DFT-HSE06 gives Ti incorporated on the Hf sublattice (TiHf) in HfO4Zr [Pc] (polar o-phase, (001) planes stacked Hf/Zr/Hf/Zr, q = -1, spin state S = 1/2, local symmetry ~C1) an integrated spin density summed over all Hf sites of 0.00 electrons, an integrated spin density summed over all O sites of 0.07 electrons, an integrated spin density summed over all Ti sites of 0.91 electrons and an integrated spin density summed over all Zr sites of 0.02 electrons.

a collision-limit estimate on r2SCAN-D4//PBE0-D3(BJ) gives the gas-phase reaction SiF3(NHiPr) → SiF3 + NHiPr (remark: not checked against measurements) an upper bound on log10(k∞/s⁻¹) at 200 °C of -29.3, an upper bound on log10(k∞/s⁻¹) at 300 °C of -20.7 and an upper bound on log10(k∞/s⁻¹) at 400 °C of -14.7.